{"formula": "Rb2HfCl6", "sg": "R-3", "xc": "DSH", "calculated bandgap [eV]": 7.40}
{"formula": "Pb2IrRhN2", "sg": "Pmmm", "xc": "r²SCAN+SOC", "volume [Å³/atom]": 18.8}
{"formula": "GdIr2Si2", "sg": "I4/mmm", "xc": "DFT-PBEsol", "calculated bandgap [eV]": 0.00}
{"formula": "MgIn2SnO6", "sg": "R3", "case": "+1% [1-100] uniaxial strain, lateral dimensions fixed", "xc": "DFT-PBEsol", "lowest q = 0 optical phonon frequency ν_opt (minus sign if imaginary) [cm^-1]": 132.0, "average high-frequency dielectric constant": 4.551, "polarization-averaged long-wavelength refractive index": 2.133}
{"formula": "Zn4Cu", "sg": "I4/mmm", "case": "constrained to the Pt4Cu lattice", "xc": "hybrid DFT (HSE06)", "remark": "without LO-TO splitting", "highest-frequency Γ mode without LO–TO splitting [cm^-1]": 175}
{"formula": "Rb2TlInBr4", "sg": "P2/m", "case": "constrained to the K2TlInBr4 lattice", "xc": "DFT-PBEsol", "remark": "without LO-TO splitting", "highest-frequency Γ mode without LO–TO splitting [cm^-1]": 103}
{"formula": "CaIrCoSi2", "sg": "I-4m2", "xc": "DFT (r2SCAN)", "electronic density of states near the Fermi level (within about 0.2 eV) [states/eV per atom]": 0.303, "Drude plasma energy ħω_p averaged over directions [eV]": 4.304, "Drude ħω_p (ab-plane component) [eV]": 3.901, "c-axis Drude plasma frequency [eV]": 5.013, "direction-averaged ρλ [10⁻¹⁶ Ω m²]": 16.66, "ρλ figure of merit for basal-plane transport [10⁻¹⁶ Ω m²]": 19.44}
{"formula": "Pb4PtS4Se", "sg": "R-3m", "xc": "BLYP+SOC", "remark": "doubtful", "electronic density of states near the Fermi level (within about 0.2 eV) [states/eV per atom]": 0.351}